compound, system, method, remark, result
V_N–H complex near the SiO₂/GaN(11̄00) interface, "in the GaN, 0.5 Å away from interface 1", HSE, one site in one model; the passivant doesn't stay bonded at the defect; includes a wider rearrangement of the stack; its depth differs with its charge; this method missed its lab check, "E_t − E_v (+4/+2), GaN 0.95 eV"
Ge on Ga's site near the interface of Si3N4 on the polar faces of GaN, "3.2 Å into the GaN from interface 1, the Ga face, (0001), of GaN against Si3N4", HISS, one site in one model; a metastable level in HSE06; the same calculation in HSE06 missed its lab check, "E_t − E_v (0/-1), GaN 3.56 eV"
V_O defect in the interface region of HfO₂ on GaN(0001), "interface 2, GaN (0001̄) (N face)/amorphous HfO₂, d = 4.7 Å into the HfO₂, site bonded to 3 Hf atoms", r²SCAN, one site in one model; one charge is only metastable; the glass itself may hold the carrier; the same calculation in HSE06 missed its lab check, "E_t − E_v (+1/0), GaN 2.67 eV"
N_O near the Al₂O₃/GaN(0001) interface, "interface 1, GaN (0001) (Ga face)/amorphous Al₂O₃, d = 4.7 Å into the Al₂O₃, site bonded to 3 Al atoms", HISS, one site in one model; the same calculation in HSE06 missed its lab check, "E_t − E_v (+1/0), GaN 0.28 eV; E_t − E_v (0/-1), GaN 1.56 eV"